When the reaction H2* → 2 H* on Cl-precovered (6.9 nm⁻²), Al/Rh-terminated RhAl(110) (slab area 1.01 × 10⁻¹⁴ cm² per cell) is calculated with rev-vdW-DF2, the stretched H–H distance of the dissociating bond in the transition state is 1.27 Å, the modulus of the imaginary harmonic frequency of the transition structure on a rigid slab is 729 cm-1, the net adsorbate charge at the transition state from Bader analysis is -0.10 e and the ZPE difference between transition state and initial state is -0.07 eV.

When the reaction H2* → 2 H* on Si-terminated IrSi(011) (axes b < a < c) precovered with 15.3 Si per nm² (1.57 nm² cell) is calculated with rev-vdW-DF2 (remark: the layer is metastable), the stretched H–H distance of the dissociating bond in the transition state is 0.90 Å, the modulus of the imaginary harmonic frequency of the transition structure on a rigid slab is 469 cm-1, the net adsorbate charge at the transition state from Bader analysis is -0.19 e and the ZPE difference between transition state and initial state is 0.00 eV.